Calculated properties

| Formula | Space group | System | Method | Result |
|---|---|---|---|---|
| InTl4Br5 (100) surface | I4/m, tetragonal | t_film = 10.3 Å | HSE | electron affinity 2.56 eV |
| Nb3AsP2 (010) surface | Fdd2, orthorhombic | t_film = 10.7 Å | GGA-PBEsol | surface energy 2.27 J/m2 |